r2SCAN run on sodium silver fluoride NaAgF₂ (R-3m) finished: electron band mass = 0.98 m_0
PBEsol run on zirconium palladium bismuth arsenide Zr₃Pd₄Bi₂As₂ (I-42m) finished: isotropic shear modulus μ (Hill approximation) = 36.91 GPa, Hill-averaged Young's modulus = 99.62 GPa, C11 = 147.7 GPa, C12 = 88.23 GPa, C13 = 93.66 GPa, C33 = 145.5 GPa
HISS run on K2PdF3Cl (Amm2) finished: computed Eg^dir = 4.526 eV
r²SCAN+D3(BJ)-ATM run on MgHfPtPd (F-43m) finished: mean atomic volume = 17 A^3/atom
r2SCAN run on TaSb₂ (tantalum diantimonide) (I4/mmm), same cell size and shape as HfSb₂ finished: ρ(300 K) = 42 μΩ cm
r²SCAN-L run on Ce₂Ru₂Zn intermetallic (Immm) finished: mean atomic volume = 20 A^3/atom
r²SCAN+rVV10 run on CdTa₂O₆ (cadmium metatantalate) (Imm2) (remark: doubtful) finished: electron band mass = 0.78 m_0
r2SCAN run on silver scandium indium sulfide Ag₂ScInS₄ (I-4), [001]–[100] shear strain: +1.2% finished: strain energy = 0.174 meV/atom, shearing stress (τ) = 0.194 GPa
PBEsol run on NiAuAl₂ intermetallic (R3m) finished: C13 = 100.1 GPa, C33 = 245.9 GPa, C44 = 55.90 GPa, Poisson's ratio from the Hill-averaged bulk and shear moduli = 0.362, longitudinal wave velocity of the polycrystalline aggregate = 4.532 km s⁻¹, transverse wave speed cT in a polycrystalline solid = 2.108 km s⁻¹
HSE06 run on Hf₂RhAu₃ intermetallic (P4mm) finished: electronic DOS in a window of about ±0.2 eV centered on the Fermi energy = 0.347 states/eV per atom
PBEsol run on Ga₄NP₂As (P-4m2) (remark: without LO-TO splitting) finished: highest Γ-point phonon frequency = 451 1/cm
r2SCAN run on cesium zinc phosphide CsZnP (P-6m2) finished: κl,avg (300 K) = 4.350 W m⁻¹ K⁻¹, lattice contribution to the thermal conductivity normal to the c axis at 300 K = 5.401 W m⁻¹ K⁻¹, c-axis κ_lat at 300 K = 2.248 W m⁻¹ K⁻¹, directionally averaged lattice thermal conductivity at 300 K without isotope scattering = 4.495 W m⁻¹ K⁻¹